Calculated properties

Q: What does PBE+rVV10L give for WSeTe in P3m1, #156 (at 2 GPa)?
A: The calculated E_gap is 0.0 eV.